Compound & Symmetry & System & Method & Remark & Result \\
\hline
tetragonal Co$_3$NiSi$_8$ & P4/mmm & Mn replacing Co (Mn$_{Co}$) (site 1 of 2), 1 of 12 replaced & r²SCAN & - & density of states N(E) averaged over approximately E$_F$ ± 0.4 eV 0.327 states/eV per atom \\
monoclinic ordered GeS$_{0.5}$Te$_{0.5}$ & P2$_1$/m & - & HSEsol+SOC & - & computed band gap 0.73 eV \\
Ir4CuAl5 & P4/mmm & (101) surface, 8.8 Å film & r2SCAN+D3(BJ) & - & workfunction 4.20 eV \\
rhombohedral C$_3$NNb$_2$Ti$_2$ & R$\bar{3}$m & Hf replacing Ti (Hf$_{Ti}$), 1 of 8 replaced & HSE06 & - & density of states N(E) averaged over approximately E$_F$ ± 0.4 eV 0.273 states/eV per atom \\
(100) tetragonal HoO$_4$V surface & I4$_1$/amd & film 7.1 angstroms in thickness & PBEsol & - & conduction band minimum below the vacuum level 5.69 eV \\
Fe2Pd3Ni3 & Pmmm & neutral Ni-on-Pd antisite (next to 4 Fe, 6 Ni and 2 Pd), 32-atom cell & HSE06 & - & net magnetic moment of the simulation cell (spin only) 41.55 μB; maximum atom-resolved spin moment 3.618 μB \\
orthorhombic ordered Ga$_{0.75}$Al$_{0.25}$P$_{0.25}$Sb$_{0.75}$ & Amm2 & Ge replacing Sb (Ge$_{Sb}$) (next to 4 Ga), 1 of 12 replaced & PBEsol & - & substitutional energy 0.38 eV \\
PtNi6Ge & P-6m2 & neutral H interstitial, 24-atom cell & r²SCAN & doubtful & net magnetic moment of the simulation cell (spin only) 7.726 μB \\
KNaTl2Br4 & P2/m & In substituting for Tl (site 1 of 2), 1 in 8 & PET-OMat-S (machine-learned potential) & - & substitutional energy 0.44 eV \\
(110) orthorhombic Al$_2$As$_3$Ga surface & Cmc2$_1$ & film 12.0 angstroms in thickness & HSE06 & - & computed band gap 2.12 eV \\
In6GaP6Sb & Cm & neutral Sb-on-In antisite (site 6 of 6), 42-atom cell & SCAN0 & doubtful: the run may have ended in a false, metastable or unconverged electronic or spin state & computed max. energy gap near E$_F$ 0.779 eV; computed energy gap between occupied and unoccupied states 0.779 eV \\
InO$_4$V-I & - & Hg replacing In (Hg$_{In}$) (site 1 of 2), 1 of 4 replaced & HSE06 & doubtful: it includes the strain energy of another functional's geometry & substitutional energy 5.66 eV \\
La3N2S & P-3m1 & (11-20) surface, 3.8 Å film & vdW-DF3-opt1 & doubtful: it includes the strain energy of another functional's geometry & surface energy 0.97 J/m2 \\
(111) cubic CMg$_2$ surface & Fm$\bar{3}$m & film 12.5 angstroms in thickness & HSE06 & - & conduction band minimum below the vacuum level 1.87 eV \\
cubic AlRhRuTi & F$\bar{4}$3m & Ga replacing Al (Ga$_{Al}$), 1 of 8 replaced & MACE-MPA-0 (machine-learned potential) & - & substitutional energy 0.59 eV \\
(110) tetragonal Al$_4$CuIr$_5$ surface & P4/mmm & film 6.3 angstroms in thickness & HSE06 & - & density of states N(E) averaged over approximately E$_F$ ± 0.2 eV 0.403 states/eV per atom \\
cubic CoGaMn$_2$ & F$\bar{4}$3m & Ti replacing Co (Ti$_{Co}$), 12.5% Ti-doped & r²SCAN & doubtful & a-axis lattice constant 5.924 angstrom; average nearest-neighbor distance at the 8-coordinate dopant site 2.662 angstrom; ΔV/V (per-atom volumes) 1.578 % \\
monoclinic Ge$_3$PdPt$_7$Si$_5$ & Pm & neutral vacant Si site (Va$_{Si}$) (site 3 of 5), 32-atom simulation cell & PBEsol & - & density of states N(E) averaged over approximately E$_F$ ± 0.4 eV 0.240 states/eV per atom \\
tetragonal AsO$_8$ScVY & I$\bar{4}$m2 & - & r²SCAN & - & volume 12.5 Å3/atom \\
FeCo3Ni4 & R3m & (11-20) surface, 4.9 Å film & r²SCAN & - & surface energy 2.45 J/m2 \\
monoclinic Pb$_8$Sc$_5$Zr$_3$ & Cm & - & HSE06 & - & computed band gap 0.00 eV \\
trigonal Hf$_3$SSe$_7$Sn & P3m1 & neutral vacant Se site (Va$_{Se}$) (site 5 of 7), 36-atom simulation cell & r2SCAN+D3(BJ) & doubtful: the moment doesn't fit the electron count, so bands are partly filled on this k-mesh & net magnetic moment of the simulation cell (spin only) 1.624 μB; maximum atom-resolved spin moment 0.250 μB \\
trigonal Ba$_2$F$_6$Mg & P$\bar{3}$m1 & neutral O interstitial (O$_{i}$), 27-atom simulation cell & M06-HF & - & computed max. energy gap near E$_F$ 15.95 eV; computed energy gap between occupied and unoccupied states 15.95 eV \\
tetragonal Al$_2$NiPt$_5$ & I4/mmm & - & PET-OMat-S (machine-learned potential) & - & K$_0$ 207 GPa \\
AgCuSb & I4/mmm & (100) surface, 8.3 Å film & r²SCAN & - & workfunction 4.38 eV \\
monoclinic Al$_2$As$_3$Ga$_8$N$_4$P$_3$ & Pm & - & SevenNet-l3i5 (machine-learned potential) & - & formation energy -0.23 eV/atom \\
(100) orthorhombic ordered Cd$_{0.2}$Hg$_{0.2}$Zn$_{0.6}$Se surface & Imm2 & film 4.1 angstroms in thickness & LDA & - & conduction band minimum below the vacuum level 3.77 eV \\
orthorhombic Cs$_2$P$_2$Pt & Cmcm & - & DD-RSH-CAM & - & computed max. energy gap near E$_F$ 2.244 eV; computed energy gap between occupied and unoccupied states 2.244 eV \\
CaMg5Sn6 & C2/m & (010) surface, 21.5 Å film & r²SCAN & - & mean nearest-neighbour (NN) spacing 3.108 angstrom; film thickness measured between the outermost atomic centers 19.35 angstrom; min. internuclear distance 3.055 angstrom \\
monoclinic ordered In$_{0.5}$Al$_{0.5}$As$_{0.25}$Sb$_{0.75}$ & Pm & neutral vacant In site (Va$_{In}$) (next to 4 Sb), 32-atom simulation cell & LDA & doubtful & net magnetic moment of the simulation cell (spin only) 0.429 μB; maximum atom-resolved spin moment 0.045 μB \\
(11$\bar{2}$0) rhombohedral AlBaMgPd surface & R3m & film 11.2 angstroms in thickness & HSE12s & doubtful: it includes the strain energy of another functional's geometry & surface energy 0.69 J/m2 \\
orthorhombic MoNiP & Pnma & - & PBEsol & - & density of states N(E) averaged over approximately E$_F$ ± 0.4 eV 0.753 states/eV per atom \\